First-principles data

At the DFT (PBEsol) level, a (010) slab of platinum palladium silicide (PtPdSi₂) (Pmc2₁) (film thickness 18.0 Å) shows an average nearest-neighbor distance ⟨dNN⟩ of 2.406 angstrom, a geometric slab thickness excluding atomic radii of 16.75 angstrom and a shortest interatomic distance of 2.365 angstrom.

According to PBE+D3(BJ), a free-standing 2D crystal of zirconium pentatelluride (ZrTe₅) (Cmcm) (1L) has an average nearest-neighbor distance ⟨dNN⟩ of 2.900 angstrom, a separation of the outermost nuclei along the surface normal of 5.269 angstrom, a unit-cell parameter a of 3.996 angstrom and a b-axis length of 13.61 angstrom.